First-principles data

compound	space group	method	reflectance (450 nm) [%]	reflectance (550 nm) [%]	reflectance (633 nm) [%]	reflectance (650 nm) [%]
BaPtIn2Sn	I4mm	r2SCAN meta-GGA	51	56	57	57
La5RuZn2	Pbam	r2SCAN meta-GGA	55	60	59	60
Hf2TaPt9	P4/mmm	r2SCAN meta-GGA	58	52	55	55
Sr3Pd2Si4	C2/m	r2SCAN meta-GGA	36	47	48	48
HfTa2Fe3	P4/mmm	r2SCAN meta-GGA	52	53	53	53
Ti8C5	R-3m	r2SCAN meta-GGA	41	43	45	47
Rb2GdF6	P-62m	r2SCAN meta-GGA	3	2	1	1
Ca6Pd5In	Immm	r2SCAN meta-GGA	51	67	72	73
Ca2CuAuP2	P-6m2	r2SCAN meta-GGA	44	48	47	46
MoMn2	Fd-3m	r2SCAN meta-GGA	58	58	59	59
rock-salt LuSe	Fm-3m	r2SCAN meta-GGA	33	59	74	77
ordered Y2GeSe0.5S0.5	P2/m	r2SCAN meta-GGA	33	33	37	38
Hf3Si	Pm-3n	r2SCAN meta-GGA	52	57	58	58
Y6PdZn5	Immm	r2SCAN meta-GGA	44	45	49	49
SrPt5Ge2	Immm	r2SCAN meta-GGA	56	55	56	56
CaInGa	P-6m2	r2SCAN meta-GGA	64	69	68	66
K4Ag3Br10	I4/mmm	r2SCAN+rVV10	2	9	15	17
Zr2NiGeSi	C2/m	r2SCAN meta-GGA	44	48	52	52
YMg2Al9	R-3m	r2SCAN meta-GGA	77	77	74	75
HfTiIr	Imma	r2SCAN meta-GGA	50	52	57	58
La5MgCo2	Immm	r2SCAN meta-GGA	57	58	59	60
Sr2IrIn6	P-3m1	r2SCAN meta-GGA	54	60	66	67
Pd8As2P	C2/m	r2SCAN meta-GGA	46	52	57	57
Y2CuZn3	Pmm2	r2SCAN meta-GGA	38	67	71	72
Mg4TaPt5	P4/mmm	r2SCAN meta-GGA	54	64	65	66
YGa2Ge2	P-3m1	r2SCAN meta-GGA	54	55	55	55
TaSeS2	Pnma	r2SCAN meta-GGA	34	34	37	37
V6CrSi	Pm-3	r2SCAN meta-GGA	57	63	62	63
CaFe2P2	I4/mmm	r2SCAN meta-GGA	43	54	53	53
HfPoS	P3m1	r2SCAN+rVV10	29	29	46	50
ThFe2Ge2	I4/mmm	r2SCAN meta-GGA	45	48	53	53
Pa2Ir6B	Fm-3m	r2SCAN meta-GGA	49	51	52	51